Computed values

IrAuAc2O8 [P-1, triclinic] by r²SCAN => electrons per atom (filled shells, Ir 5d) 5.9, band centre from the valence band top (filled shells, Ir 5d) -5.56 eV, electrons per atom (filled shells, O 2p) 4.7, band centre from the valence band top (filled shells, O 2p) -2.89 eV
La12Co6Sb [Im-3] by r²SCAN => electrons per atom (filled shells, La 5d) 2.3, band centre from the Fermi level (filled shells, La 5d) -1.59 eV, electrons per atom (filled shells, La 4f) 0.2, band centre from the Fermi level (filled shells, La 4f) -1.27 eV, electrons per atom (filled shells, Co 3d) 7.9, band centre from the Fermi level (filled shells, Co 3d) -1.72 eV
Rh2LaSrO6 [Imm2, orthorhombic] by r²SCAN => computed whole band gap of the insulating spin 0.76 eV
TiK2Se3 [C2/c, monoclinic] by HSE => computed band gap 1.76 eV
Bi2FeHfO6 [P21/c] by r²SCAN+U => volume 13.2 Å³ per atom
Ru2HfAl [Fm-3m] by r²SCAN => mean Bader basin volume (Ru) 20.8 Å³, mean Bader basin volume (Hf) 12.0 Å³, mean Bader basin volume (Al) 6.8 Å³
Mg3Pt5 [Cmmm] by r²SCAN => plasma frequency 4.97 eV, rms Fermi velocity 5.43 ×10⁵ m/s, resistivity times mean free path 11.8 ×10⁻¹⁶ Ω m², lowest plasma frequency 4.61 eV, highest plasma frequency 5.36 eV, resistivity times mean free path along best axis 9.90 ×10⁻¹⁶ Ω m²
NbPd6Al [P4/mmm] by r²SCAN => interband ε2 (3 eV) 18, interband ε2 (5 eV) 7.1